First-principles data

an extra Ga atom in amorphous InGaZnO4, charge +3, Fermi level at mid-gap, mean over cells' lowest sites
functional: PBEsol on r²SCAN geometries
remark: not checked against measurements; a learned potential made the glass
solution energy relative to bulk Ga: -4.03 eV
solution energy with a gas-phase Ga atom as reference: -7.09 eV

non-crystalline sp² BN, one HCl molecule, lowest-energy site in one cell, centered 3.07 Å from the nearest atom of the pristine glass, shortest contact H–N 1.77 Å
functional: PBE0-D3(BJ) on r²SCAN+rVV10 geometries
remark: not checked against measurements; the glass is a bond-switching model; for the intact gas, which may also react with the glass
energy of solution from the gas phase (negative if energetically favourable): -0.52 eV

an extra In atom in amorphous silicon oxycarbide with 9% C and no H, charge +3, Fermi level at mid-gap, mean over cells' lowest sites
functional: PBEsol on r²SCAN geometries
remark: not checked against measurements; the glass is a bond-switching model
solution energy relative to bulk In: 5.92 eV
solution energy with a gas-phase In atom as reference: 3.19 eV

single Zn interstitial in borosilicate glass containing four B per 15 Si atoms, charge q = +1, EF − E_VBM = Eg/2, mean of the per-cell minimum-energy sites
functional: HSE06 on r²SCAN geometries
remark: not checked against measurements; the glass is a bond-switching model
solution energy with a gas-phase Zn atom as reference: 0.72 eV

hexagonal TaN (space group P-62m), F at an interstitial site, ground-state configuration, F adjacent to 4 Ta and 6 N, for HF reacting to give dissolved F and free H2
functional: r²SCAN+rVV10 on rescaled r²SCAN geometries
remark: not checked against measurements
energy of solution ΔE_sol (ZPE not included): 1.56 eV
solution energy including r2SCAN zero-point energy: 1.54 eV

cubic AuAl2 (space group Fm-3m), V_Au–O complex, O coordination: 3 Al, incl. E_f(V_Au) vs. elemental Au, O source: H2O, H2 released
functional: RPBE on rescaled r²SCAN geometries
remark: not checked against measurements
energy of solution ΔE_sol (ZPE not included): 1.89 eV
solution energy including r2SCAN zero-point energy: 1.67 eV

orthorhombic NiSi (space group Pnma), B at an interstitial site, ground-state configuration, B adjacent to 4 Si and 6 Ni, for B2H6 reacting to give dissolved B and free H2
functional: r²SCAN+rVV10 on rescaled r²SCAN geometries
remark: not checked against measurements
energy of solution ΔE_sol (ZPE not included): 2.16 eV
solution energy including r2SCAN zero-point energy: 1.81 eV

OSG network (SiCOH) of composition Si32C16O48H32 whose bridging units are 25% CH2, one Ne atom, lowest-energy site in one cell, centered 2.33 Å from the nearest atom of the pristine glass, shortest contact Ne–H 2.45 Å
functional: r²SCAN on r²SCAN+rVV10 geometries
remark: not checked against measurements; the glass is a bond-switching model
energy of solution from the gas phase (negative if energetically favourable): -0.04 eV

added Sn atom in a-Ti42Si8N50, optimized from starting points in the largest free-volume pockets, avg. over sites
functional: RPBE on r²SCAN geometries
remark: not checked against measurements; a learned potential made the glass; the glass settled further at some sites
solution energy relative to bulk Sn: 1.08 eV

added Al atom in a-HfO2, charge q = +1, EF − E_VBM = Eg/2, mean of the per-cell minimum-energy sites
functional: r²SCAN+rVV10 on r²SCAN geometries
remark: not checked against measurements; a learned potential made the glass; charge or spin leaves the guest in some cells; the glass settled further in some cells
solution energy relative to bulk Al: -1.16 eV
solution energy with a gas-phase Al atom as reference: -4.90 eV

added Ir atom in a-Mo2C, optimized from starting points in the largest free-volume pockets, avg. over sites
functional: DFT-r2SCAN
remark: not checked against measurements; a learned potential made the glass
solution energy relative to bulk Ir: 0.82 eV

trigonal Ni2Al3 (space group P-3m1), V_Ni–H complex, H neighboring 2 Al, incl. Ni vacancy formation, μ_H from H2(g), μ_Ni from pure Ni
functional: RPBE on rescaled r²SCAN geometries
remark: not checked against measurements
energy of solution ΔE_sol (ZPE not included): 2.16 eV
solution energy including r2SCAN zero-point energy: 2.18 eV

hexagonal Ta5N6 (space group P6_3/mcm), Ta-site Al, lowest-energy inequivalent site
functional: DFT-r2SCAN
remark: not checked against measurements; the ideal crystal is unstable in this method
E_sol(Al), μ_Al = E_bulk(Al), μ_Ta = E_bulk(Ta): -0.81 eV

cubic TiN (space group Fm-3m), F at an interstitial site, ground-state configuration, F adjacent to 4 Ti and 4 N, for HF reacting to give dissolved F and free H2
functional: DFT-r2SCAN
remark: not checked against measurements
energy of solution ΔE_sol (ZPE not included): 5.15 eV
ZPE-corrected solution energy: 5.14 eV

RhAl (space group Pm-3m), interstitial B, most stable site, B next to 2 Rh and 4 Al, B taken from B2H6 with release of H2
functional: DFT-r2SCAN
remark: not checked against measurements
energy of solution ΔE_sol (ZPE not included): 4.16 eV
ZPE-corrected solution energy: 3.84 eV

single Al interstitial in borosilicate glass containing four B per 15 Si atoms, charge q = +1, EF − E_VBM = Eg/2, mean of the per-cell minimum-energy sites
functional: DFT-r2SCAN
remark: not checked against measurements; the glass is a bond-switching model
solution energy relative to bulk Al: 1.34 eV
solution energy with a gas-phase Al atom as reference: -2.24 eV

hydrogenated amorphous silicon carbide (SiC:H) with 42% H (modelled as Si40C44H60), one CO molecule, at one cell's lowest site, centred 2.3 Å from the nearest atom of the undisturbed glass, closest contact C to H 2.46 Å
functional: r²SCAN on r²SCAN+rVV10 geometries
remark: not checked against measurements; the glass is a bond-switching model; for the intact gas, which may also react with the glass
energy of solution from the gas phase (negative if energetically favourable): 0.18 eV

one Na interstitial in hydrogenated amorphous silicon carbide, a-SiC:H, at 42% H, charge q = +1, EF − E_VBM = Eg/2, mean of the per-cell minimum-energy sites
functional: HSE06 on r²SCAN geometries
remark: not checked against measurements; the glass is a bond-switching model
solution energy with a gas-phase Na atom as reference: -0.92 eV

CuAl2 (space group I4/mcm), interstitial O, most stable site, O next to 4 Al, O taken from O2 gas
functional: r²SCAN+rVV10 on rescaled r²SCAN geometries
remark: not checked against measurements
energy of solution ΔE_sol (ZPE not included): -4.12 eV
solution energy including r2SCAN zero-point energy: -4.09 eV

added K atom in a-CaMgSi2O6, charge q = +1, EF − E_VBM = Eg/2, mean of the per-cell minimum-energy sites
functional: DD-PBE0 on r²SCAN geometries
remark: not checked against measurements; a learned potential made the glass
solution energy with a gas-phase K atom as reference: -2.87 eV

an extra Cu atom in amorphous Si4O5N2, charge +1, Fermi level at mid-gap, mean over cells' lowest sites
functional: r²SCAN+rVV10 on r²SCAN geometries
remark: not checked against measurements; a learned potential made the glass
solution energy relative to bulk Cu: 1.33 eV
solution energy with a gas-phase Cu atom as reference: -2.81 eV

an extra Cu atom in hydrogenated amorphous silicon nitride (SiN:H) with 20% H, charge -1, Fermi level at mid-gap, mean over cells' lowest sites
functional: DFT-r2SCAN
remark: not checked against measurements; the glass is a bond-switching model; the guest binds to a flaw of the glass in some cells
solution energy relative to bulk Cu: 1.68 eV
solution energy with a gas-phase Cu atom as reference: -2.22 eV

a-SiO2 after densification, one Xe atom, lowest-energy site in one cell, centered 2.69 Å from the nearest atom of the pristine glass, shortest contact Xe–O 3.01 Å
functional: r²SCAN on r²SCAN+rVV10 geometries
remark: not checked against measurements; the glass is a bond-switching model
energy of solution from the gas phase (negative if energetically favourable): 1.14 eV

hexagonal Ti5Si3 (space group P6_3/mcm), Ti-site Co, lowest-energy inequivalent site
functional: DFT-r2SCAN
remark: not checked against measurements
E_sol(Co), μ_Co = E_bulk(Co), μ_Ti = E_bulk(Ti): 0.98 eV

amorphous Si2N2O, one Ne atom, at one cell's lowest site, centred 3.19 Å from the nearest atom of the undisturbed glass, closest contact Ne to O 3.19 Å
functional: PBE0-D3(BJ) on r²SCAN+rVV10 geometries
remark: not checked against measurements; a learned potential made the glass
energy of solution from the gas phase (negative if energetically favourable): -0.11 eV

added Al atom in borophosphosilicate glass, 3 B + 2 P per 14 Si, net charge 0, mean of per-cell minimum-energy sites
functional: DD-PBE0 on r²SCAN geometries
remark: not checked against measurements; the glass is a bond-switching model
solution energy with a gas-phase Al atom as reference: -4.51 eV

TiO2 glass, one Ar atom, lowest-energy site in one cell, centered 2.34 Å from the nearest atom of the pristine glass, shortest contact Ar–O 2.63 Å
functional: r²SCAN+rVV10
remark: not checked against measurements; a learned potential made the glass
energy of solution from the gas phase (negative if energetically favourable): 1.04 eV
change in zero-point energy on dissolution: 0.03 eV

cubic Ir (space group Fm-3m), Ti on a lattice site
functional: optB86b-vdW on r²SCAN geometries
remark: not checked against measurements
solution energy of Ti relative to bulk Ti: -2.84 eV

Rh (space group Fm-3m), O trapped at a vacancy, O next to 3 Rh, including the vacancy's formation, O taken from H2O with release of H2
functional: DFT-r2SCAN
remark: not checked against measurements
energy of solution ΔE_sol (ZPE not included): 3.80 eV
ZPE-corrected solution energy: 3.58 eV

cubic Nb (space group Im-3m), Si on a lattice site
functional: PBEsol on r²SCAN geometries
remark: not checked against measurements
solution energy of Si relative to bulk Si: -1.22 eV

hydrogenated a-C containing 36 atom % H (C96H54 supercell), one Cl2 molecule, lowest-energy site in one cell, centered 1.62 Å from the nearest atom of the pristine glass, shortest contact Cl–H 2.01 Å
functional: PBE0-D3(BJ) on r²SCAN+rVV10 geometries
remark: not checked against measurements; the glass is a bond-switching model; for the intact gas, which may also react with the glass
energy of solution from the gas phase (negative if energetically favourable): 1.69 eV

cubic RuAl (space group Pm-3m), Al-site Ta, chemical-potential range limited by precipitation of the pure elements or by vacancies forming spontaneously, without other compounds as competing phases
functional: PBEsol on r²SCAN geometries
remark: not checked against measurements
dissolution energy of Ta from bulk Ta (Ru-rich): -1.70 eV
dissolution energy of Ta from bulk Ta (Al-rich): -0.44 eV